First-principles data

| Compound | Space group | Case | experiment | Functional | Remark | Surface energy γ [J m⁻²] |
|---|---|---|---|---|---|---|
| Ti | Fm-3m | (001) surface, 16.2 Å film | Ti (phase not stated): mean surface energy 1.69 J/m² (at melting point) | PBEsol | - | 1.79 |
| monoclinic BiGe<sub>2</sub>SbTe<sub>5</sub> | Cm | (010) surface plane, 6.2 Å thick film | - | PBEsol | doubtful: it includes the strain energy of another functional's geometry | 0.21 |
| wurtzite BN | - | (11-20) surface plane, 12.7 Å thick film | - | PET-OMAD-S (machine-learned potential) | - | 2.48 |
| Ge3C | P-6m2 | (11-20) surface, 3.6 Å film | - | PBE+D3(BJ) | doubtful: it includes the strain energy of another functional's geometry | 0.43 |
| orthorhombic In<sub>5</sub>P<sub>3</sub>Sb<sub>2</sub> | Imm2 | (100) surface plane, 8.6 Å thick film | - | r2SCAN+D3(BJ) | doubtful: it includes the strain energy of another functional's geometry | 0.65 |
| hexagonal LiNa<sub>3</sub>S<sub>4</sub> | P-6m2 | (11-20) surface plane, 8.6 Å thick film | - | LDA | doubtful: it includes the strain energy of another functional's geometry | 0.48 |
| orthorhombic IrSbTe | Pca2<sub>1</sub> | (100) surface plane, 16.0 Å thick film | - | r2SCAN | doubtful: it includes the strain energy of another functional's geometry | 1.10 |
| trigonal CGeSi<sub>2</sub> | P3m1 | (11-20) surface plane, 3.4 Å thick film | - | LDA | - | 0.57 |
| chalcopyrite CuGaSe<sub>2</sub> | - | (110) surface plane, 7.9 Å thick film | - | PET-OMat-S (machine-learned potential) | - | 0.33 |
| trigonal Mg<sub>4</sub>S<sub>3</sub>Te | P3m1 | (11-20) surface plane, 10.4 Å thick film | - | PBEsol | - | 0.43 |
| rhombohedral AlGaO<sub>3</sub> | R-3 | (11-20) surface plane, 9.9 Å thick film | - | PBE+D3(BJ) | doubtful: it includes the strain energy of another functional's geometry | 1.99 |
| 4H hexagonal Ag | - | (0001) surface plane, 7.2 Å thick film | Ag (Fm-3m): mean surface energy 1.14 J/m² (crystal-vapour) | MEAM (force field) | - | 0.83 |
| zinc-blende GaP | F-43m | (110) surface plane, 5.8 Å thick film | surface energy 1.9 J/m² (zinc-blende, (110) face) | rSCAN | doubtful: it includes the strain energy of another functional's geometry | 0.96 |
| tetragonal Ni<sub>2</sub>S<sub>2</sub>Tl | I4/mmm | (101) surface plane, 3.6 Å thick film | - | PBEsol | - | 0.46 |
| cubic Mo<sub>2</sub>TaW | Fm-3m | (110) surface plane, 9.0 Å thick film | - | PBEsol | - | 3.20 |
| orthorhombic NiPtZn<sub>2</sub> | Pmmm | (110) surface plane, 10.7 Å thick film | - | optB88-vdW | doubtful: it includes the strain energy of another functional's geometry | 1.42 |
| orthorhombic CaH<sub>4</sub>Sr | Pmn2<sub>1</sub> | (100) surface plane, 3.7 Å thick film | - | PBE | - | 0.47 |
| CuAu-type NiPt | - | (110) surface plane, 9.6 Å thick film | - | PET-OMat-S (machine-learned potential) | - | 2.13 |
| TiSi2-type Ge<sub>2</sub>Ti | - | (001) surface plane, 6.5 Å thick film | - | optB88-vdW | doubtful: it includes the strain energy of another functional's geometry | 1.59 |
| orthorhombic CoGeNiSi | Pmm2 | (110) surface plane, 6.7 Å thick film | - | r2SCAN | doubtful: the cell's symmetry or starting geometry may have kept it from a lower structure | 1.15 |
| rhombohedral FeNi | R-3m | (10-10) surface plane, 5.8 Å thick film | - | EAM (force field) | - | 1.83 |
| Ge6SiC | P3m1 | (11-20) surface, 9.5 Å film | - | PBEsol | - | 0.76 |
| alpha-AlLiO<sub>2</sub> | R-3m | (11-20) surface plane, 14.0 Å thick film | - | PBEsol | - | 2.20 |
| trigonal CrSe<sub>2</sub>V | P-3m1 | (10-10) surface plane, 6.3 Å thick film | - | SevenNet-0 (machine-learned potential) | not the ground state | 0.26 |